Calculated properties

AlF₆Li₂Na (R3̄) / r2SCAN+rVV10 / density: 2.89 g/cm³ / energy above competing phases: 27 meV/atom / cohesive energy: 4.81 eV/atom
LuRh₇ (Fm3̄m) / DFT (PBEsol) / density: 12.97 g/cm³ / states at Fermi level: 0.92 per eV per atom
2H-LiTaSe2 (P63/mmc) / r2SCAN meta-GGA / density: 7.97 g/cm³ / energy above competing phases: -7 meV/atom / cohesive energy: 4.80 eV/atom
NaO₈Pa₂Ta (I4̄2m) / r2SCAN+rVV10 / density: 8.85 g/cm³ / energy above competing phases: 75 meV/atom / cohesive energy: 7.28 eV/atom
(NO2)AgF6 (R-3) / r2SCAN+rVV10 / density: 3.51 g/cm³ / cohesive energy: 2.67 eV/atom
MgPb₂Te₄Zn (P3m1) / r2SCAN+rVV10 / density: 6.32 g/cm³ / energy above competing phases: 66 meV/atom / cohesive energy: 3.03 eV/atom
GaRu₃U₂ (R3̄m) / r2SCAN meta-GGA / density: 13.71 g/cm³ / energy above competing phases: 36 meV/atom / cohesive energy: 5.83 eV/atom / states at Fermi level: 1.22 per eV per atom
ZrRhSb (F-43m) / r2SCAN+rVV10 / density: 8.48 g/cm³ / cohesive energy: 6.00 eV/atom